Calculated properties

* rhombohedral HgCdSeTe (R3m), (0001) in-plane biaxial strain of +1%: HSE06+D3(BJ) computed band gap 0.3 eV
* monoclinic Mg5Se2Te3 (C2/m): HSE03 computed band gap 1.4 eV
* ZrHfN2Br2, free-standing 2D crystal, uniaxially strained in-plane by +6%, normal to a shortest lattice vector, remaining dimensions unchanged: GGA-PBE computed band gap 1.8 eV
* trigonal MgHgS2 (P3m1): HSE06@PBE computed band gap 1.7 eV
* In2Ga2Se3Te (Cm): HSE06@PBE computed band gap 0.9 eV
* orthorhombic Zr2PbBaO6 (Pmm2), -1% uniaxial deformation along [010]: HSE06@PBE (remark: doubtful: the k-points may have missed a band edge, or a crossing of bands) computed band gap 5.3 eV
* Zr3Hf2S10, free-standing 2D crystal, -1.2% in-plane biaxial strain: GGA-PBE computed band gap 1.1 eV
* SmBCO (Cu3SmBa2O7), (001) in-plane biaxial strain of +1.2%: GGA-PBEsol computed band gap 0.0 eV
* Re2Se3Te (P3m1): GGA-PBE computed band gap 0.0 eV
* orthorhombic SnCdCu2Te2S2 (Fmm2), (001) in-plane biaxial strain of +2%: HSE06+D3(BJ)-ATM computed band gap 0.5 eV
* L12 Ni3Ge, P = 2 GPa: GGA-PBE computed band gap 0.0 eV
* orthorhombic NbGaO4 (Cmmm), P = 15 GPa: WC computed band gap 1.4 eV